{"compound": "Th2PON", "space_group": "Amm2", "method": "r²SCAN", "enthalpy of formation [eV/atom]": -2.51}
{"compound": "PdInGaTe4", "space_group": "I-4", "method": "HSE06", "calculated band gap [eV]": 1.50}